In2Ga3P3As2 (Cm), Mg substituting for Ga (site 2 of 3), 1 in 9 / GGA-PBEsol (remark: doubtful) / ΔE$_{sub}$: 0.13 eV
stannite Cu2HgGeS4 (I-42m), As substituting for Hg, 1 in 4 / GAM (remark: doubtful: it includes the strain energy of another functional's geometry) / ΔE$_{sub}$: 1.26 eV
Ta2WMo3N4 (P4mm), C substituting for N (site 2 of 4), 1 in 16 / HSE06 hybrid DFT / ΔE$_{sub}$: 0.93 eV
fcc Cu, Sb at a substitutional site, sublattice concentration 1/27 / r2SCAN+SOC (remark: doubtful: it includes the strain energy of another functional's geometry) / ΔE$_{sub}$: 0.83 eV
α-Ti (P6$_3$/mmc), Co at a substitutional site, sublattice concentration 1/36 / r2SCAN+rVV10 / ΔE$_{sub}$: 0.77 eV
BaVO2H (Pmmm), N substituting for O, 1 in 12 / GGA-PBEsol / ΔE$_{sub}$: 2.75 eV
ScAgZn2 (F-43m), Mg substituting for Ag, 1 in 8 / HSE06 hybrid DFT / ΔE$_{sub}$: 0.36 eV
zinc blende CdTe (F$\bar{4}$3m), Re-for-Cd substitution, sublattice concentration 1/16 / GGA-PBEsol / ΔE$_{sub}$: 4.61 eV
ordered YNi$_2$Ge$_{1.5}$Si$_{0.5}$ (P$\bar{4}$m2), Au-for-Ni substitution (site 2 of 3), sublattice concentration 1/16 / GGA-PBEsol / ΔE$_{sub}$: 0.44 eV
Nb6MnAl (Pm-3), Co substituting for Mn, 1 in 4 / r2SCAN+rVV10 / ΔE$_{sub}$: -0.32 eV
TiNbAlC (P-3m1), W substituting for Ti, 1 in 8 / r2SCAN meta-GGA (remark: doubtful) / ΔE$_{sub}$: 0.91 eV
Ti4NbAl11 (P4mm), Ta substituting for Nb, 1 in 4 / GGA-PBEsol / ΔE$_{sub}$: 0.23 eV
La2 O4 Zn1 (P$\bar{1}$), S-for-O substitution (site 4 of 4), sublattice concentration 1/16 / r2SCAN meta-GGA / ΔE$_{sub}$: 1.66 eV
Ni3 Se4 V1 (P$\bar{4}$3m), Cr-for-Ni substitution, sublattice concentration 1/12 / GGA-PBEsol / ΔE$_{sub}$: 0.38 eV
Heusler MnCo2Si (Fm-3m), Ru substituting for Mn, 1 in 8 / SevenNet-0 (machine-learned potential) / ΔE$_{sub}$: 1.35 eV
As2 Cd1 (I4$_1$22), Pd-for-As substitution, sublattice concentration 1/16 / HSE06 hybrid DFT (remark: doubtful: it includes the strain energy of another functional's geometry) / ΔE$_{sub}$: 1.42 eV
Ag3 Pt1 (Pm$\bar{3}$m), Li-for-Ag substitution, sublattice concentration 1/24 / PET-OMAD-S (machine-learned potential) / ΔE$_{sub}$: -0.80 eV
Ga3 Mg10 Zn3 (P$\bar{6}$2m), Sn-for-Mg substitution (next to 3 Ga, 2 Mg and 3 Zn), sublattice concentration 1/20 / r2SCAN meta-GGA (remark: doubtful) / ΔE$_{sub}$: 0.51 eV
2H-NbS$_2$ (P6$_3$/mmc), F-for-S substitution, sublattice concentration 1/16 / HSE06 hybrid DFT (remark: doubtful: it includes the strain energy of another functional's geometry) / ΔE$_{sub}$: -2.49 eV
Ti5P3 (P63/mcm), Ta substituting for Ti (5-fold site), 1 in 20 / HSE06 hybrid DFT / ΔE$_{sub}$: 0.65 eV
Ga2 Sr1 Te4 (Cccm), Ba-for-Sr substitution, sublattice concentration 1/4 / HSE06 hybrid DFT / ΔE$_{sub}$: -0.41 eV
galena (PbS) (Fm-3m), Mg substituting for Pb, 1 in 16 / SevenNet-0 (machine-learned potential) / ΔE$_{sub}$: -1.32 eV
Sr8Bi4OF2 (I4/mmm), Sn substituting for Bi (14-fold site), 1 in 8 / r2SCAN meta-GGA / ΔE$_{sub}$: 1.61 eV
Pd3Te4 (I41/amd), Pt substituting for Pd (4-fold site), 1 in 12 / TM (remark: doubtful: it includes the strain energy of another functional's geometry) / ΔE$_{sub}$: 0.20 eV